Calculated properties

Calculations on interstitial Mo in 4H-SiC in P63mc (in its lowest form at each charge) with DD-r2SCAN (remark: not checked against measurements) yield a lowest principal value of the elastic dipole (positive if it expands the crystal) (charge 0) of 8.2 eV, a middle principal value of the elastic dipole (positive if it expands the crystal) (charge 0) of 27.6 eV and a highest principal value of the elastic dipole (positive if it expands the crystal) (charge 0) of 27.6 eV.